## Ca5PdAu4 in P4/mmm, (110) surface, 7.5 Å film
PET-OMAD-S (machine-learned potential) results
surface energy σ: 0.7 J m⁻²

## C2NH8Br in P21/m, #11, Se incorporated on the Br sublattice, sublattice concentration 1/4
HSE06+D3 results
lattice parameter along the a axis: 4.504 angstrom
b-axis lattice constant: 6.163 angstrom
lattice parameter c: 8.390 angstrom
⟨d⟩ from the doped site to its 3 NNs: 2.345 angstrom
lattice volume change on a per-atom basis: 1.163 %

## rubidium lead cadmium selenide Rb2PbCd2Se4 in C2/m, #12
DFT (r2SCAN) results
formation energy: -1.0 eV atom⁻¹

## Ga7P3As2Sb2 in P1, neutral Ga vacancy (site 1 of 7), 28-atom cell, from the pure elements
r2SCAN+D3(BJ)-ATM+SOC results
remark: doubtful: it includes the strain energy of another functional's geometry
formation energy E_f: 2.7 eV

## BaPd2Au in R-3m, (10-10) surface, 6.7 Å film
MS-B86bl results
work function Φ: 3.1 eV

## BaRh2Zn intermetallic in R3m, #160
PET-OMat-S (machine-learned potential) results
formation energy: -0.3 eV atom⁻¹

## Rb2Li2SiO4 in P-1, #2
DFT (PBEsol) results
calculated energy band gap: 4.0 eV

## Ti2FeIr2PdAl2 in P-4m2, #115, In incorporated on the Ir sublattice (8-fold site), sublattice concentration 1/8
SevenNet-0 (machine-learned potential) results
ΔE_sub: 2.8 eV

## potassium thallium oxide KTlO2 in R-3m, #166, (11-20)-oriented surface, 6.9 Å slab
hybrid DFT (HSE06) results
mean nearest-neighbor separation: 2.217 angstrom
slab thickness d between the centres of the outermost atoms: 5.928 angstrom
shortest interatomic distance: 2.021 angstrom

## RhPt2Bi4 intermetallic in C2/m, #12, neutral Bi-on-Rh antisite, 28 atoms per supercell
DFT (r2SCAN) results
N(E) within ~0.4 eV of E_F: 0.471 states/eV per atom

## V4Co5RhPt2 in Cm
MACE-MPA-0 (machine-learned potential) results
Voigt–Reuss–Hill shear modulus: 95.34 GPa
Young's modulus (Voigt–Reuss–Hill average): 248.2 GPa
highest Γ-point phonon frequency of the simulation cell: 257.3 cm⁻¹
excess enthalpy over a mechanical mixture of Cmmm V2Rh3Pt and Cmmm V2Co3Pt: 0.556 meV/atom
VRH Poisson's ratio: 0.302
polycrystalline P-wave velocity: 5.555 km s⁻¹

## molybdenum cobalt nickel silicide Mo3CoNi2Si3 in Imm2, #44, (0 1 0)-oriented surface, 6.1 Å slab
DFT (PBEsol) results
calculated energy band gap: 0.0 eV

## cesium scandium manganese bromide CsScMnBr6 in P312, #149, (11-20)-oriented surface, 10.2 Å slab
HISS results
calculated energy band gap: 4.6 eV

## Mg2Zn3SSe4 in R3m, #160
HISS results
calculated energy band gap: 3.1 eV

## rubidium potassium fluoride Rb4KF5 in I4/m, #87, (0 0 1)-oriented surface, 11.1 Å slab
hybrid DFT (HSE06) results
electron affinity (EA): 0.5 eV

## BaSiTe3 in P-1, #2
HSE12 results
calculated energy band gap: 2.0 eV

## aluminum tin oxide Al2SnO5 in Cmcm, #63
DD-PBE0 results
calculated largest spacing between adjacent energy levels near the Fermi level: 6.539 eV
calculated HOMO-LUMO energy gap ΔE_HL: 6.539 eV

## SiO2, (10-11) film, about 14 Å thick, with S for the outermost O
hybrid DFT (HSE06) results
calculated E_g^dir: 2.394 eV

## titanium hafnium niobium oxide TiHf2NbO8 in Cmmm, #65, (0 1 0)-oriented surface, 10.2 Å slab
MACE-MPA-0 (machine-learned potential) results
surface energy σ: 0.7 J m⁻²

## Nb11Mo intermetallic in C2/m, #12, neutral missing Nb atom (site 2 of 5), 36 atoms per supercell
DFT (r2SCAN) results
mean outward displacement of first-shell atoms from the defect site: -0.098 angstrom
largest host-atom relaxation distance: 0.123 angstrom

## lanthanum zirconium chromium nitride LaZr2CrN4 in P21/m, #11
DFT (r2SCAN) results
lattice parameter along the a axis: 3.302 angstrom
b-axis lattice constant: 11.09 angstrom
lattice parameter c: 5.873 angstrom

## Ca3Mg2Ag intermetallic in P4/mmm, #123, Mn incorporated on the Mg sublattice, sublattice concentration 1/8
DFT (PBEsol) results
N(E) within ~0.4 eV of E_F: 0.799 states/eV per atom
near-E_F spin polarization: -7.11 %
net spin magnetisation per cell: 4.107 Bohr magnetons
largest atomic spin magnetic moment: 4.266 Bohr magnetons

## sodium lithium oxide NaLiO2 in P-6m2, #187
r2SCAN50 results
atomic volume: 11 Å³/atom

## Ba2Sn3O8 in C2/m
DFT (LDA) results
remark: doubtful: it includes the strain energy of another functional's geometry
formation energy: -2.5 eV atom⁻¹

## barium gold aluminum germanide BaAuAl2Ge in I4mm, #107
DFT (r2SCAN) results
lattice parameter along the a axis: 4.443 angstrom
lattice parameter c: 11.38 angstrom

## beryllium cadmium selenide BeCdSe2 in Pmn21, #31, (1 0 0)-oriented surface, 5.8 Å slab
HISS results
calculated energy band gap: 3.4 eV

## silver zinc phosphate (AgZnPO4) in I-4, #82
DFT (PBEsol) results
Voigt–Reuss–Hill shear modulus: 17.57 GPa
Young's modulus (Voigt–Reuss–Hill average): 49.17 GPa
single-crystal elastic constant C11: 107.0 GPa
single-crystal elastic constant C12: 65.87 GPa
single-crystal elastic constant C13: 74.53 GPa
single-crystal elastic constant C33: 90.30 GPa

## Y2CI2 in P-3m1, #164
rVV10 results
atomic volume: 27 Å³/atom

## Hf2CrMn3 intermetallic in R-3m, #166
DFT (PBEsol) results
atomic volume: 14 Å³/atom

## Ba3La2Y2O9 in R3
hybrid DFT (HSE06) results
formation energy: -3.3 eV atom⁻¹

## La6AuAg in C2/m, Li substituting for Ag, 1 in 4
hybrid DFT (HSE06) results
ΔE_sub: 0.4 eV

## Sc2Pd4ZnIn intermetallic in R-3m, #166, (10-10)-oriented surface, 3.9 Å slab
hybrid DFT (HSE06) results
calculated energy band gap: 0.0 eV